Calculated properties

* ZrGa7 (Fm-3m, No. 225): PET-MAD-S 1.6 (machine-learned potential) shear modulus (VRH average) 29.74 GPa, Hill Young's modulus EH 79.64 GPa, elastic tensor component C11 122.6 GPa, elastic tensor component C12 62.33 GPa, elastic tensor component C44 29.48 GPa, Poisson's ratio (Hill) 0.339
* MgZrIrCo (F-43m): MACE-MPA-0 (machine-learned potential) shear modulus (VRH average) 58.69 GPa, Hill Young's modulus EH 154.7 GPa, elastic tensor component C11 194.7 GPa, elastic tensor component C12 114.8 GPa, elastic tensor component C44 75.95 GPa, Poisson's ratio (Hill) 0.318
* AgCu2SbS4 (I-42m, No. 121): SevenNet-l3i5 (machine-learned potential) shear modulus (VRH average) 14.97 GPa, Hill Young's modulus EH 41.64 GPa, elastic tensor component C11 76.29 GPa, elastic tensor component C12 59.67 GPa, elastic tensor component C13 56.78 GPa, elastic tensor component C33 74.37 GPa
* Ba3As2Sb (P-62m, No. 189): PET-OMAD-S+D3(BJ) (machine-learned potential) shear modulus (VRH average) 15.25 GPa, Hill Young's modulus EH 40.07 GPa, elastic tensor component C11 55.20 GPa, elastic tensor component C12 31.81 GPa, elastic tensor component C13 25.53 GPa, elastic tensor component C33 48.69 GPa
* LaScPt2Zn (I-4m2, No. 119): SevenNet-0 (machine-learned potential) shear modulus (VRH average) 17.43 GPa, Hill Young's modulus EH 49.43 GPa, elastic tensor component C11 108.3 GPa, elastic tensor component C12 96.58 GPa, elastic tensor component C13 88.39 GPa, elastic tensor component C33 148.9 GPa
* Ga3AlAsSbP2 (Pmm2, No. 25): GGA-PBEsol shear modulus (VRH average) 42.36 GPa, Hill Young's modulus EH 106.1 GPa, highest Gamma-point phonon wavenumber of the calculated cell 397.8 cm^-1, mixing energy relative to Ga3AlAsSb3 and Ga3AlAsP3 in the Pmm2 structure 26.74 meV/atom, Poisson's ratio (Hill) 0.253, Vickers hardness (empirical model) 6.396 GPa
* SrAl2Ge2O8 (P-3, No. 147): GGA-PBEsol shear modulus (VRH average) 34.92 GPa, Hill Young's modulus EH 92.56 GPa, elastic tensor component C11 153.5 GPa, elastic tensor component C12 76.99 GPa, elastic tensor component C13 53.81 GPa, elastic tensor component C33 127.4 GPa
* KRb3Br4F4 (Amm2, No. 38): SevenNet-l3i5 (machine-learned potential) shear modulus (VRH average) 6.94 GPa, Hill Young's modulus EH 18.44 GPa, highest Gamma-point phonon wavenumber of the calculated cell 293.0 cm^-1, Poisson's ratio (Hill) 0.329, longitudinal acoustic velocity (polycrystalline average) 2.818 km/s, transverse sound velocity vt of the polycrystalline aggregate 1.423 km/s
* TaPt2 (I4/mmm, No. 139): PET-OMat-S (machine-learned potential) shear modulus (VRH average) 71.49 GPa, Hill Young's modulus EH 195.0 GPa, elastic tensor component C11 284.2 GPa, elastic tensor component C12 252.0 GPa, elastic tensor component C13 162.1 GPa, elastic tensor component C33 424.6 GPa
* Ir2Si (Fm-3m, No. 225): MACE-MPA-0 (machine-learned potential) shear modulus (VRH average) 93.70 GPa, Hill Young's modulus EH 247.1 GPa, elastic tensor component C11 444.2 GPa, elastic tensor component C12 117.8 GPa, elastic tensor component C44 63.49 GPa, Poisson's ratio (Hill) 0.318
* GaBPSb (I2_12_12_1, No. 24): GGA-PBEsol shear modulus (VRH average) 61.56 GPa, Hill Young's modulus EH 150.9 GPa, Poisson's ratio (Hill) 0.225, Vickers hardness (empirical model) 9.296 GPa, longitudinal acoustic velocity (polycrystalline average) 5.781 km/s, transverse sound velocity vt of the polycrystalline aggregate 3.442 km/s
* Y2HfIn3 (P4/mmm, No. 123): PET-OMAD-S (machine-learned potential) shear modulus (VRH average) 38.61 GPa, Hill Young's modulus EH 97.46 GPa, elastic tensor component C11 104.7 GPa, elastic tensor component C12 42.71 GPa, elastic tensor component C13 50.78 GPa, elastic tensor component C33 119.8 GPa